{"formula": "Er3Tl4", "sg": "R-3, no. 148", "case": "temperature: 300", "xc": "PET-OMat, anharmonic (SCPH), on a structure that the potential relaxed and DFT didn't", "lowest static phonon frequency in the supercell at room temperature (SCPH, machine-learned potential) [cm⁻¹]": 16, "lowest cell-doubling ω_static (SCPH, 300 K, MLIP) [cm⁻¹]": 18, "SCPH anharmonicity parameter σ at room temperature with quantum nuclear motion, using a machine-learning interatomic potential": 0.27, "MLIP-based SCPH lattice vibrational free energy at room temperature [meV per atom]": -92.5, "temperature above which the structure is dynamically stable by SCPH with a machine-learning interatomic potential [K]": 0.0, "anharmonicity measure σ^A at room temperature without zero-point motion (SCPH, machine-learned potential)": 0.27}
{"formula": "CaPdBi2", "sg": "P4/nmm, no. 129", "case": "temperature: 300", "xc": "PET-OMAD, anharmonic (SCPH), on a structure that the potential relaxed and DFT didn't", "lowest static phonon frequency in the supercell at room temperature (SCPH, machine-learned potential) [cm⁻¹]": 19, "lowest cell-doubling ω_static (SCPH, 300 K, MLIP) [cm⁻¹]": 19, "SCPH anharmonicity parameter σ at room temperature with quantum nuclear motion, using a machine-learning interatomic potential": 0.30, "MLIP-based SCPH lattice vibrational free energy at room temperature [meV per atom]": -69.2, "temperature above which the structure is dynamically stable by SCPH with a machine-learning interatomic potential [K]": 0.0, "anharmonicity measure σ^A at room temperature without zero-point motion (SCPH, machine-learned potential)": 0.30}
{"formula": "CaBi4S7", "sg": "Cm, no. 8", "case": "temperature: 300", "xc": "PET-MAD, anharmonic (SCPH), on a structure that the potential relaxed and DFT didn't", "lowest static phonon frequency in the supercell at room temperature (SCPH, machine-learned potential) [cm⁻¹]": -4, "lowest cell-doubling ω_static (SCPH, 300 K, MLIP) [cm⁻¹]": -4, "static frequency of the lowest Γ-point optical phonon, if polar, at room temperature from SCPH with a machine-learned potential [cm⁻¹]": 17, "SCPH anharmonicity parameter σ at room temperature with quantum nuclear motion, using a machine-learning interatomic potential": 0.30, "MLIP-based SCPH lattice vibrational free energy at room temperature [meV per atom]": -36.8, "anharmonicity measure σ^A at room temperature without zero-point motion (SCPH, machine-learned potential)": 0.30}
{"formula": "Ti4Co7Si6", "sg": "Im-3m, no. 229", "case": "temperature: 300", "xc": "PET-MAD, anharmonic (SCPH), on a structure that the potential relaxed and DFT didn't", "lowest static phonon frequency in the supercell at room temperature (SCPH, machine-learned potential) [cm⁻¹]": 72, "lowest cell-doubling ω_static (SCPH, 300 K, MLIP) [cm⁻¹]": 81, "SCPH anharmonicity parameter σ at room temperature with quantum nuclear motion, using a machine-learning interatomic potential": 0.17, "MLIP-based SCPH lattice vibrational free energy at room temperature [meV per atom]": 17.8, "temperature above which the structure is dynamically stable by SCPH with a machine-learning interatomic potential [K]": 0.0, "anharmonicity measure σ^A at room temperature without zero-point motion (SCPH, machine-learned potential)": 0.16}
{"formula": "Mg4In2N", "sg": "I41/amd, no. 141", "case": "temperature: 300", "xc": "PET-OMAD, anharmonic (SCPH), on a structure that the potential relaxed and DFT didn't", "lowest static phonon frequency in the supercell at room temperature (SCPH, machine-learned potential) [cm⁻¹]": 37, "lowest cell-doubling ω_static (SCPH, 300 K, MLIP) [cm⁻¹]": 37, "SCPH anharmonicity parameter σ at room temperature with quantum nuclear motion, using a machine-learning interatomic potential": 0.26, "MLIP-based SCPH lattice vibrational free energy at room temperature [meV per atom]": -9.4, "temperature above which the structure is dynamically stable by SCPH with a machine-learning interatomic potential [K]": 0.0, "anharmonicity measure σ^A at room temperature without zero-point motion (SCPH, machine-learned potential)": 0.25}